Simulation summary

Formula  Space group  Functional  Electronic density of states near the Fermi level (within about 0.4 eV) [states/eV per atom]
GeNi2Pd2Si  #99  mBEEF  0.197
Ag8CuIn5  #156  PBEsol+D3(BJ)  0.312